DFT results

Within r²SCAN, Y3Cu2Al in P4/mmm is found to have a volume-specific absorption cross-section σ_abs/V of a small sphere in H₂O (400–700 nm) of 19 μm²/μm³ and a volume-specific absorption cross-section σ_abs/V of a small sphere in H₂O (700–1350 nm) of 7.3 μm²/μm³.
Sr₂FeGeO₆ in Fm-3m was studied in r2SCAN+U, where its ħω_p equals 1.94 eV, its root-mean-square Fermi velocity equals 2.04 ×10⁵ m/s, its ρλ equals 31.6 ×10⁻¹⁶ Ω m² and its degree of spin polarization of the current equals 82 %.
Ba2Pd2Bi3 in Cmcm was studied in r2SCAN+rVV10, where its 5d-projected local density of states at the Fermi level per eV per barium atom equals 0.30, its 4d-projected local density of states at the Fermi level per eV per palladium atom equals 0.29, its 6s-projected local density of states at the Fermi level per eV per bismuth atom equals 0.022 and its 6p-projected local density of states at the Fermi level per eV per bismuth atom equals 0.38.
VCoPt₂ in P4/mmm was studied in r²SCAN, where its ρλ figure of merit along the worst transport axis equals 11.4 ×10⁻¹⁶ Ω m² and its degree of spin polarization of the current equals 46 %.
KCaAcBr₆ in P-31c was studied in r2SCAN+rVV10, where its abs(CQ) for Ca equals 0.066 MHz, its Ca NQR frequency ν_NQR (highest line) equals 0.014 MHz, its EFG Vzz (Ac) equals 8.02 ×10²¹ V/m², its asymmetry parameter of the electric field gradient at Ac equals 0.00, its EFG Vzz (Br) equals -6.78 ×10²¹ V/m² and its asymmetry parameter of the electric field gradient at Br equals 0.03.
Within r2SCAN+rVV10, ZrSe2IBr in P-1 is found to have an abs(CQ) for I of 473 MHz, an I NQR frequency ν_NQR (highest line) of 133 MHz, an EFG Vzz (Br) of 15.5 ×10²¹ V/m², an asymmetry parameter of the electric field gradient at Br of 0.92, an abs(CQ) for Br of 115 MHz and a Br NQR frequency ν_NQR (highest line) of 65.3 MHz.
Within r2SCAN+rVV10, C₁₂H₈N₄Nd₂O₁₄ in C2/c is found to have an average Bader charge of Nd of 2.37 e, an average Bader charge of C of 1.22 e, an average Bader charge of O of -1.28 e, an average Bader charge of N of -1.32 e and an average Bader charge of H of 0.49 e.
Within r²SCAN, Ac2CuP2O in C2/m is found to have an abs(CQ) for O of 0.260 MHz and an O NQR frequency ν_NQR (highest line) of 0.069 MHz.